DFT results

- Au4InSb (C2): PBEsol mean distance from the Sb site to its 12 nearest neighbours 3.245 Å